First-principles data

K2VSe3 (Cmc21) / GGA-PBE / density 3.34 g/cm³ / cohesive energy 3.50 eV/atom
Y2Ge2O7 (C2/m) / GGA-PBE / density 4.54 g/cm³ / energy above competing phases -35 meV/atom / cohesive energy 6.02 eV/atom
TlAsS2 (P1), no spin / r²SCAN+rVV10 / density 5.49 g/cm³ / cohesive energy 3.18 eV/atom [expt.: TlAsS2 (lorandite, P21/c): density 5.53 g/cm³]
Ca4PbO5 (R-3m) / r²SCAN / density 5.11 g/cm³ / cohesive energy 5.30 eV/atom
orthorhombic SmMnO3 / r²SCAN+U / density 7.12 g/cm³ / energy above competing phases -56 meV/atom
PtAu (R3m) / r²SCAN / density 19.86 g/cm³ / energy above competing phases 17 meV/atom / cohesive energy 4.53 eV/atom / states at Fermi level 0.95 per eV per atom
NaPbI3 (R3c) / r²SCAN+rVV10 / density 5.06 g/cm³ / energy above competing phases 29 meV/atom / cohesive energy 2.72 eV/atom
SrIrSi (P4/nmm) / r²SCAN / density 6.91 g/cm³ / energy above competing phases -25 meV/atom / cohesive energy 5.35 eV/atom / states at Fermi level 0.45 per eV per atom
NaMnF5 (C2/m) / r²SCAN / density 3.05 g/cm³ / energy above competing phases 26 meV/atom / cohesive energy 4.03 eV/atom
NiIr4 (I4/mmm) / r²SCAN / density 20.38 g/cm³ / energy above competing phases 28 meV/atom / cohesive energy 6.61 eV/atom / states at Fermi level 1.00 per eV per atom
KZn4As3 (P4/mmm) / r²SCAN / density 5.01 g/cm³ / energy above competing phases -8 meV/atom / cohesive energy 2.30 eV/atom
Li3Cu4 (P-3), no spin / r²SCAN / density 4.60 g/cm³ / cohesive energy 2.88 eV/atom / states at Fermi level 0.422 per eV per atom
HfPtAl (Pnma) / GGA-PBE / density 12.54 g/cm³ / energy above competing phases 30 meV/atom / cohesive energy 6.13 eV/atom / states at Fermi level 0.52 per eV per atom
CaCd2 (P6/mmm) / r²SCAN / density 5.66 g/cm³ / cohesive energy 1.77 eV/atom / states at Fermi level 0.56 per eV per atom
LiPO2F2 (P-421m) / rev-vdW-DF2 / density 2.24 g/cm³
Y2Os2Rh3B4 (Fmmm) / r²SCAN / density 10.03 g/cm³ / energy above competing phases -17 meV/atom / cohesive energy 6.65 eV/atom / states at Fermi level 0.41 per eV per atom
CsNi2Se2 (Cmmm) / r²SCAN / density 5.77 g/cm³ / energy above competing phases 75 meV/atom / cohesive energy 3.64 eV/atom / states at Fermi level 0.55 per eV per atom
Mg3Sb2 (P-4m2) / BEEF-vdW / density 3.46 g/cm³ [expt.: Mg3Sb2 (P-3m1): density 3.99 g/cm³]
V4NiP (P4/mcc) / r²SCAN / density 6.49 g/cm³ / energy above competing phases 154 meV/atom / cohesive energy 4.86 eV/atom / states at Fermi level 0.73 per eV per atom
RbAl2F7 (P4/mmm) / r²SCAN / density 3.42 g/cm³ / energy above competing phases 52 meV/atom / cohesive energy 5.10 eV/atom
RbBa2Nb3O10 (P1) / r²SCAN / density 5.66 g/cm³ / energy above competing phases 31 meV/atom / cohesive energy 6.30 eV/atom
Co3InPbSn (P6/mmm) / r²SCAN / density 9.57 g/cm³ / energy above competing phases 165 meV/atom / cohesive energy 3.61 eV/atom / states at Fermi level 0.31 per eV per atom
Ba2BC2N2(CN) (Cm) / r²SCAN / density 3.52 g/cm³ / energy above competing phases 289 meV/atom / cohesive energy 5.81 eV/atom
BePO3F (P3m1) / r²SCAN / density 1.76 g/cm³ / energy above competing phases 14 meV/atom / cohesive energy 5.50 eV/atom
Na2ZnH4 (I-4) / r²SCAN / density 1.76 g/cm³ / cohesive energy 2.02 eV/atom
K3V4F13 (I4/mmm) / r²SCAN+U / density 3.60 g/cm³ / energy above competing phases 60 meV/atom
ScCuPb (F-43m) / r²SCAN / density 8.42 g/cm³ / energy above competing phases -74 meV/atom / cohesive energy 4.00 eV/atom / states at Fermi level 0.15 per eV per atom
HS2O4F3 (P-1) / r²SCAN+D4 / density 2.48 g/cm³ / energy above competing phases 119 meV/atom
Mn2FeCl6 (P-421m) / r²SCAN+U / density 3.11 g/cm³ / energy above competing phases 24 meV/atom
K3BiF6 (P21/c) / r²SCAN+rVV10 / density 3.89 g/cm³ / cohesive energy 3.93 eV/atom
GdMoN2S (Cmcm) / GGA-PBE / density 7.05 g/cm³ / energy above competing phases -6 meV/atom / cohesive energy 5.83 eV/atom / states at Fermi level 0.21 per eV per atom
Cs2RbYF6 (P21/c) / r²SCAN / density 4.12 g/cm³ / energy above competing phases -14 meV/atom / cohesive energy 4.73 eV/atom